formula, case, theory, result
gaseous Mo(O)HCl⁺, "quartet, rearranged, cation of: chlorohydridooxomolybdenum", ωB97X-D3(BJ), Hirshfeld spin on H 0.01; Hirshfeld spin on Cl 0.07
gaseous SiHFClI⁻, "doublet, anion of: chlorofluoroiodosilane", ωB97X-D3(BJ), Hirshfeld spin on H 0.04; Hirshfeld spin on F 0.03; Hirshfeld spin on Cl 0.14; Hirshfeld spin on I 0.25